According to harmonic transition-state theory on rev-vdW-DF2, the reaction CoH(PF3)4* → CoH(PF3)3* + PF3* on Co/Si-terminated CoSi(100) precovered with 2.6 PF3 per nm² (1.56 nm² cell) (remark: this method missed its lab check on clean surfaces' barriers; any barrier to entering the layer is left out; an earlier saddle may be higher; may be too fast, as any rise to the separated fragments isn't counted) has a log10 of the reaction probability per collision from the gas (300 °C, if the layer doesn't block it) of -0.1.
At the r2SCAN+rVV10 level, the reaction S(g) → S(surface) on initially bare Mo(211), after adsorbing 8.3 S per nm² (0.97 nm² cell) (remark: this method missed its lab check; a rebuilt layer, which a real surface needn't reach; r2SCAN+rVV10's magnetism here may be an artefact) shows a mean reaction energy (from zero up to this coverage) of -5.92 eV.
At the DFT (PBEsol) level, Ni diffusion in bulk hcp Ru (remark: the same calculation in r2SCAN missed its lab check) shows an energy of the substitutional Ni above the most stable state of Ni there of 0.00 eV and an energy of the pair of substitutional Ni and a vacancy on Ru sites above the most stable state of Ni there of 2.95 eV.
At the HSE06-D3(BJ)//r2SCAN+rVV10 level, the ligand transfer O* + CF4 → O-CF3* + F*, which hands F to a top In atom (originally bonded to 5 O) on In2O3 (bixbyite), (111) surface, no adsorbates (1.78 nm² slab cell) (remark: not checked against measurements; the ligand ends on another atom) shows an activation barrier (from the adsorbed state) of 2.79 eV, a transition-state energy (relative to the separated reactants) of 2.54 eV, a reverse barrier of 4.33 eV and an overall barrier (largest rise from any state to a later one) of 2.79 eV.
At the optB88-vdW on rev-vdW-DF2 geometries level, an ordered monolayer of the amine C6H7N (R-NH2 → RNH2*, R = phenyl) on bare β-Ga2O3(010) (1.46 molecules per nm², 1 per cell) (remark: not checked against measurements; the uncoated surface has a lower, rebuilt form) shows a reaction energy per molecule (from the uncoated surface and the gas, negative if favourable) of -2.09 eV.
At the r2SCAN on HSE06 geometries level, the Ti(Zr)–N(O) pair in monoclinic zirconia [P21/c, monoclinic] (charge 0, spin 1/2, on the O site with 3 Zr at a mean 2.09 Å, about C1 symmetry, nucleus: O with 3 Zr at 2.03 to 2.18 Å, 2.82 Å from the atom with the most spin) (remark: this charge is never the stable one; the sign means little, as η is near 1) shows a quadrupole coupling eQVzz/h of ¹⁷O of -0.78 MHz.
At the r2SCAN with HSE06 band edges level, a Co(i) center in ferroelectric strontium bismuth tantalate (remark: a lower state may be missing; such peaks were too low in GaN) shows an emission peak if radiative (hole capture at charge +2) of 1.19 eV.
According to r2SCAN meta-GGA, a Zn atom (bonded to 5 O; to 4 O without the defect; 3.16 Å from the defect) at interstitial H (charge -1; as a hydroxyl; nearest metals Zn at 2.5 Å, In at 2.8 Å, Zn at 2.9 Å, Zn at 3.1 Å and In at 3.1 Å) in amorphous InZnO_x (In/Zn = 1/2) (remark: not checked against measurements; a learned potential made the glass; it may ionize in a larger cell; metals trap two of the electrons, and in HSE06 such forms are almost never as stable as charge +1; without the cell's charged background, about 0.2 eV higher per unit of positive charge; with the core hole its sign may differ) has an initial-state Zn 1s binding-energy shift (relative to its element's mean in the defect-free film) of -0.20 eV and an initial-state Zn 1s binding-energy shift (relative to the same atom without the defect) of 0.09 eV.
According to HSE06 on r2SCAN geometries, a Ga atom (bonded to 4 O; 2.87 Å from the defect) at interstitial H (charge -1; as H on metal; nearest metals Ga at 1.6 Å, Zn at 1.8 Å, Ga at 2.8 Å, Ga at 2.9 Å and Ga at 3.0 Å) in amorphous In-Ga-Zn-O (In:Ga:Zn = 1:4:1) (remark: such values missed their lab check; a learned potential made the glass; usually not the lowest form at this charge) has a quadrupole coupling C_Q of ⁷¹Ga of 12.5 MHz.
According to HSE06 on r2SCAN geometries, an O atom (bonded to 3 In and 1 Zn; to 3 In without the defect; 3.18 Å from the defect) at interstitial H (charge -1; as H on metal; nearest metals In at 1.9 Å, In at 2.0 Å, Zn at 2.7 Å, In at 3.2 Å and In at 3.4 Å) in amorphous InZnO_x (In/Zn = 5/1) (remark: such values missed their lab check; a learned potential made the glass; usually not the lowest form at this charge) has a quadrupole coupling C_Q of ¹⁷O of -2.69 MHz.
At the r2SCAN+rVV10 level, the etch step *TiF3 + HF(g) → *TiF3-F + H (on 1 OH) (HF splitting its H-F bond; once the site has reacted with 3 HF) on clean anatase TiO2(001) (1.28 nm² slab cell) (remark: not checked against measurements; the surface is metastable, as it has a lower form) shows an adsorption energy before reaction (negative if bound) of -0.73 eV and a reaction energy (from the separated reactants to the product) of -0.83 eV.
According to HSE06 hybrid DFT, V_Ga near the SiO2/(1-100)-oriented GaN interface (0.6 Å into GaN from interface 2, local environment 3 N + 1 O) (remark: one site in one model; a metastable level; includes a wider rearrangement of the stack; the carrier is trapped on other atoms nearby; not converged with the cell's size; this method missed its lab check) has a transition level above valence band of amorphous SiO2 (+2/+1) of 1.90 eV and a transition level below conduction band of amorphous SiO2 (+2/+1) of 5.57 eV.
At the r2SCAN meta-GGA level, the N(Se)–Li(Zn) pair in zinc selenide (charge -1, C3v symmetry, atom: the defect's Li, with 1 N and 3 Se as neighbours) (remark: the cell may be too small) shows a single-atom (Einstein) wavenumber (stiffest axis, with all other atoms held) of 320 cm-1, a single-atom (Einstein) wavenumber (middle axis, with all other atoms held) of 317 cm-1 and a single-atom (Einstein) wavenumber (softest axis, with all other atoms held) of 196 cm-1.
At the HSE06 ΔSCF on HSE06+D3(BJ) geometries level, an S atom (bonded to 3 Mo at 2.35 to 2.36 Å; 3.1 Å from the defect's centre; 1.5 Å into the monolayer MoS2 from the other interface) at an S vacancy (charge +1; spin moment 1 μB; 1.6 Å into the monolayer MoS2 from the interface) in a stack of amorphous Al2O3 on monolayer MoS2 (remark: atoms' shifts narrowly missed their lab check; one small model of the interface; the mean of any spin-split line; includes a move of the unpaired electrons, which photoemission may not show) shows a core-level S 2p binding-energy shift (relative to the same atom without the defect) of 0.35 eV.
According to binary-encounter-Bethe (BEB) theory on Hartree-Fock orbitals with an ωB97M-V threshold, gaseous Ti(OMe)3(OSiMe3) (name: trimethoxo(trimethylsiloxo)titanium) (remark: not checked against measurements) has a peak total electron-impact ionization cross section of 28.7 Å² and an electron energy at the peak of the ionization cross section of 82 eV.
According to RPBE-D3(0) on r2SCAN+rVV10 geometries, atomic fluorine (one atom) on free-standing pristine ML 1H-WSe2 (remark: r2SCAN+rVV10 missed the one such barrier measured; the atom probably desorbs more easily than it passes; partly strain, at r2SCAN+rVV10's lattice constant) has a barrier to pass through the sheet from where it lands of 3.44 eV.
At the r2SCAN with semicore states level, an O atom (bonded to 1 Ga and 2 Zn at 1.82 to 1.91 Å) in amorphous In-Ga-Zn-O (In:Ga:Zn = 1:3:6) (pristine, quenched model 7) (remark: such values missed their lab check; a learned potential made the glass) shows a quadrupole coupling C_Q of ¹⁷O of 5.06 MHz.
At the PBEsol on r2SCAN geometries level, the recoil ejection of CuH from the surface of clean Cu(111) surface after addition of 18.2 H/nm² (outward-normal kick to the whole CuH group incl. shared ligands, 9 Cu-Cu, 2 Cu-H and 2 H-Cu bonds to the surface, Cu 0.85 Å below the highest atom, 0.66 nm² cell, 0 K) (remark: the same calculation in r2SCAN missed its lab check on differences between elements' cohesive energies) shows a frozen-atom removal energy (to take neutral CuH far away with every atom frozen) of 5.10 eV.
According to HSE06 hybrid DFT, N on O's site next to Ti on Mg's site in MgO [Fm-3m] (charge 0, spin 1/2, about C4v symmetry, nucleus: Ti with 1 N at 1.89 Å and 5 O at 2.13 to 2.20 Å, part of the defect and with the most spin) (remark: not checked against measurements) has a quadrupole coupling eQVzz/h of ⁴⁷Ti of 5.93 MHz and a field-gradient asymmetry η of 0.00.
At the rev-vdW-DF2//r2SCAN+rVV10 level, the reaction Al* + 3 F* + HNMe2(g) → Al vacancy + AlF2(NMe2)(g) + HF(g) at a top Al atom (originally bonded to 6 F) on α-AlF3(01-12) at its sixfold-coordinated site (1.92 nm² slab cell) (remark: r2SCAN+rVV10 missed its lab check on which materials etch) shows an overall reaction energy per atom removed of 5.66 eV.
According to DFT-LDA, (La, Al) co-substituted perovskite BaTiO3 (6 La on Ba sites and 6 Al on Ti sites per 8 formula units) (one quasi-random cell, stress-free, space group Ama2, pseudocubic axes a ≤ b ≤ c) (remark: not checked against measurements; includes local shifts around the defects) has a mean polar displacement of Ti along a of 0.000 Å, a mean polar displacement of Ti along b of 0.005 Å, a mean polar displacement of Ti along c of 0.005 Å and an ionic polarization from formal charges of 0.5 μC/cm².
According to HSE06 + one-dimensional multiphonon theory, Sc on Si's site next to Sc on Si's site in 4H-SiC [P63mc] (on the quasi-cubic site of Si and the quasi-cubic site of Si, net spin 1 μB at charge -1 and 0 μB at charge -2) (remark: the pair isn't bound at some charges; from an extrapolated curve; other routes probably dominate; such values missed their lab check badly, and real capture can be far faster) has a direct multiphonon capture cross-section at 300 K (hole capture at charge -2) of 6.4e-16 cm², a direct multiphonon capture cross-section at 150 K (hole capture at charge -2) of 9.6e-16 cm², a direct multiphonon capture cross-section at 450 K (hole capture at charge -2) of 6.7e-16 cm², a direct multiphonon capture coefficient at 300 K (hole capture at charge -2) of 5.9e-09 cm³/s and an activation energy of the capture cross-section near 300 K (hole capture at charge -2) of 0.00 eV.
At the r2SCAN on r2SCAN+rVV10 geometries level, a Cl atom (bonded to Nb; Cl-Nb 2.28 Å; one of 2 alike) of intact adsorbed NbCl5 on Ir(111) with a quarter monolayer of O adsorbed at fcc hollows in a (2×2) pattern (areal coverage of 0.98 per square nanometer) (remark: partly dissociated, with a bond stretched by over 18%; at best metastable, as a reacted form is lower; a bond of the surface opens) shows a Bader charge of Cl (ground state) of -0.49 e, a Bader charge of Cl (with the core hole, counting its charge) of 0.07 e, an adsorbate's gain of Bader electrons with the core hole (which overstates the charge transfer) of 0.68 and a range of the initial-state Cl 2p3/2 shifts over the like atoms (highest less lowest) of 0.06 eV.
According to HISS, Tc on Al's site in alpha-Al2O3 [R-3c] (net spin 1 μB at charge +3 and 2 μB at charge +2) (remark: such barriers missed their lab check, and real ones can be far lower) has a classical capture barrier from the configuration-coordinate curves (hole capture at charge +2) of 0.11 eV and a Marcus capture barrier (hole capture at charge +2) of 0.11 eV.
According to HISS + transition-state theory with a kT/h prefactor, V_O defect in the interface region of a-Hf0.5Zr0.5O2 on a-SiO2 (0.3 Å into the amorphous Hf0.5Zr0.5O2 from interface 1, total charge +2, reaction: H in the O vacancy + H on a nearby anion → the vacancy + H2) (remark: one path at one site in one model; may include a change elsewhere in the stack; not checked against measurements) has a log10 of the zero-point-corrected forward rate per second (at 125 °C) of -13.5, a log10 of the zero-point-corrected forward rate per second (at 400 °C) of -2.5, a log10 of the zero-point-corrected reverse rate per second (at 125 °C) of -9.4 and a log10 of the zero-point-corrected reverse rate per second (at 400 °C) of 0.0.
At the r2SCAN+rVV10 level, initially clean ZrN(100) after adsorption of 1.2 F atoms per nm² (0.84 nm² slab cell) (remark: from a provisional projection) shows a mean F-Zr ICOHP (added F bonded to 1 Zr) of -6.12 eV and a mean F-Zr bond order ICOBI (added F bonded to 1 Zr) of 0.74.
At the RPBE//r2SCAN+rVV10 level, the ligand transfer F* + SiCl2(CH3)2 → Cl* + SiFCl(CH3)2, which hands Cl to a top Pb atom (originally bonded to 7 F) on β-PbF2(111) (1.35 nm² cell) (remark: not checked against measurements) shows an adsorption energy before reaction (negative if bound) of 0.57 eV.
According to r2SCAN+rVV10, the removal of one surface atom as GeH(g) on clean Si0.5Ge0.5(100)-p(2×2) with asymmetric dimers after uptake of 6.5 H/nm² (1.23 nm² slab cell) (remark: not checked against measurements; an upper bound; one random arrangement of the alloy) has a removal energy (at the easiest site found, with any ligands taken from the surface) of 5.93 eV.
At the r2SCAN meta-GGA level, the V_Si–C complex in vanadium disilicide [P6222, hexagonal] (relative to the vacancy-free host, C adjacent to 5 Si and 5 V, CH4 as C source and H2 as by-product, pure Si as reservoir for the removed Si) (remark: not checked against measurements) shows a solution energy (without zero-point energy) of 4.57 eV and a solution energy (with zero-point energy) of 3.94 eV.
At the r2SCAN meta-GGA level, Hg substituting for Al at the Σ9 (221)[1-10] symmetric tilt grain boundary in fcc Al (one Hg atom per 0.48 nm² of boundary, pulled along its normal at 0 K with the lateral lattice held, 80-site bicrystal 5.6 Å across at its narrowest with boundaries 14 Å apart, strain counted from the clean bicrystal's length) shows a distance between the Al-Al neighbours that the load stretches most (at 0% strain) of 2.70 Å and a radius of the largest void, to the nearest nucleus (at 0% strain) of 2.2 Å.
At the PBE0-D3(BJ) on r2SCAN+rVV10 geometries level, the reaction Si-O + CH3OH → Si-OCH3 + H-O of one molecule with one Si-O bond in a-SiO2 with OH:Si = 1:6 (Si36O75H6 cell) (on average for 3 bonds taken as representative) (remark: barely checked against measurements; the glass is a bond-switching model; probably about 0.2 eV too low, to judge by coupled cluster on molecules; at some sites a higher saddle may lie on the way) shows an activation barrier (from the molecule's lowest state beside the bond) of 1.94 eV.
At the DFT-LDA level, an SnS-type monolayer of GeS (at -1% biaxial strain, in a form that is relaxed from a start with the two planes slid opposite ways, and the metals close together between the chalcogens, on the polar form's lattice) (remark: not checked against measurements; the gap closes, so it's sensitive to the k-mesh) shows an energy relative to the polar form of 133.43 meV per 4-atom cell.